First-principles data

We ran r2SCAN+rVV10 on the reaction Hf* + F* + Hacac(g) → Hf(acac)* + HF(g) at a top Hf atom (originally bonded to 6 F; already out on the surface, 6.3 Å from its lattice site) on fluorinated monoclinic HfO2(-111), with 18.3 F per nm² (in a rebuilt form of the surface, 1.31 nm² cell) (remark: not checked against measurements; the surface has many rebuilt forms, and lower ones may exist; the surface is metastable, as it has a lower form) and found that its reaction energy of ligand uptake is -1.07 eV.
We ran r2SCAN+rVV10 on the reaction Y(CH3COO)2* + CH3COOH(g) → Y(CH3COO)3* + H* (on O) at a top Y atom (originally bonded to 5 O) on clean Y2O3(111), bixbyite (D5_3) structure (simulation cell with a 1.94 nm² cross-section parallel to the surface) (remark: not checked against measurements; a state may be metastable) and found that its reaction energy of ligand uptake is -2.75 eV.
We ran ωB97M-V//r2SCAN+rVV10 on the reaction Al(OH)2* + F* + H2O(g) → Al(OH)3* + HF(g) at a top Al atom (originally bonded to 3 F and 3 O) on fluorinated α-Al2O3(0001), with 10.2 F per nm² (in a rebuilt form of the surface, 1.37 nm² cell) (remark: not checked against measurements; a state may be metastable; the surface has many rebuilt forms, and lower ones may exist) and found that its reaction energy of ligand uptake is -0.07 eV.
We ran RPBE//r2SCAN+rVV10 on the reaction Sn(C2H5)2* + F* + Zn(C2H5)2(g) → Sn(C2H5)3* + ZnF(C2H5)(g) at a top Sn atom (originally bonded to 6 F) on SnF4(001) (simulation cell with a 1.65 nm² cross-section parallel to the surface) (remark: not checked against measurements; a state may be metastable) and found that its reaction energy of ligand uptake is -0.99 eV.